First-principles data

- SiO2(101) (α-cristobalite, single SiOH: 4.9 nm⁻²), W atom (in C8H19N2OW; bonded to 2 N and O, and to O of the surface) of the adsorbed product of the step O-W(NtBu)2(NMe2)* + H2O → O-W(NtBu)2(OH)* + HNMe2 (earlier: W(NtBu)2(NMe2)2 binds at O-H and loses NMe2 as HNMe2), coverage 0.61 per nm²: r2SCAN ΔSCF on r2SCAN+rVV10 geometries (remark: its lab check passed, but had no case like this; its calibration, in a metal, may not carry over; the product may have lower forms; less sure for a transition metal in a compound) core-level W 4f7/2 binding energy (from the vacuum level of the adsorbate-free surface, calibrated to one measured line) 39.36 eV
- gas-phase reaction Hf(CH3O)3Cp + Si(NH2)4 → Hf(CH3O)2(NH2)Cp + Si(NH2)3(OCH3), second reactant: a molecular model of an amino group; surface modeled: silicon nitride: transition-state theory with Eckart tunneling on r2SCAN-D4//ωB97X-D3(BJ) (remark: not checked against measurements; another of the model's groups binds in the highest saddle, which may lie too low; overstated, as the saddle lies below the reactants) log10 of the rate constant in cm³ molecule⁻¹ s⁻¹ (100 °C, high-pressure limit) -17.0, log10 of the rate constant in cm³ molecule⁻¹ s⁻¹ (200 °C, high-pressure limit) -17.0, log10 of the rate constant in cm³ molecule⁻¹ s⁻¹ (300 °C, high-pressure limit) -17.0, log10 of the rate constant in cm³ molecule⁻¹ s⁻¹ (400 °C, high-pressure limit) -16.9
- the gas-phase dissociative electron attachment e⁻ + RuO2 → RuO + O⁻: CCSD(T)//ωB97X-D3(BJ) (remark: not checked against measurements; some of this molecule's thresholds have a large triples correction) thermochemical threshold energy at 0 K 4.13 eV
- dissociation of adsorbed PH into adsorbed H and P on Mo(110): harmonic transition-state theory on optB88-vdW//rev-vdW-DF2 (remark: the same calculation in rev-vdW-DF2 missed its lab check on barriers) log10 of the forward rate constant in s⁻¹ (200 °C) 11.9, log10 of the forward rate constant in s⁻¹ (300 °C) 12.1, log10 of the forward rate constant in s⁻¹ (400 °C) 12.3, log10 of the backward rate constant in s⁻¹ (300 °C, per site at unit coverages) 5.3